| Formula | Functional | Interface energy [J/m²] |
|---|---|---|
| ZrCu5 on AlP(001) | r²SCAN | 0.71 |